First-principles data

| Formula | Space group | Case | Functional | Remark | Result |
|---|---|---|---|---|---|
| amorphous SiO2 with 4.1 Si-CH3 groups/nm² | - | Hf atom (bonded to 4 Cl, and to 2 O of the surface) of intact adsorbed HfCl4, adsorbed at an areal density of 0.69/nm² | r²SCAN on r²SCAN+rVV10 geometries | one small patch, and a learned potential made the glass; at best metastable, as a reacted form is lower | net Bader charge of the hafnium atom in the ground state 2.43 e; Q_Bader of Hf (final state, incl. core-hole charge) 2.44 e; extra electrons in the adsorbate's Bader volumes with the core hole relative to the ground state (overestimate of charge transfer) 0.15 |
| O2 adsorbed on bare Cu2O(111) | - | coverage 0.81 per nm², intact | HSE06-D3//r²SCAN+rVV10 | not checked against measurements | adsorption energy E_ads (negative = exothermic) 0.19 eV |
| the aqueous cleavage of the Ge-H bond of GeH(GeH3)2-H (a cluster model of germanium) by HF2⁻ | - | no further explicit waters, etchant at 1 mol/L, direct path with no adduct | PBE0-D3(BJ)/SMD//B3LYP-D4 | this method missed its lab check; with so few waters the separated reactants lie too high, so the etchant seems too reactive; ωB97M-V's barriers for Ge and SiGe are far above those from measured etch rates | largest free energy barrier at 25 °C measured from the reactants or any preceding minimum 124.6 kJ mol⁻¹; log10(k_Eyring/s⁻¹) per bond at 25 °C with 1 mol/L etchant -9.0 |
| NiAl (nickel monoaluminide) | Pm-3m | free-standing (110) slab, 3.04 nm thick,, 15-atomic-layer slab, ordered H adsorption on the top side at a coverage of 8.6 × 10¹⁴ atoms/cm² | DFT-r2SCAN | - | relaxed interlayer spacing d_1,2 (layers numbered from the top) 2.013 Å; relaxed interlayer spacing d_2,3 (layers numbered from the top) 2.044 Å; relaxed interlayer spacing d_3,4 (layers numbered from the top) 2.021 Å |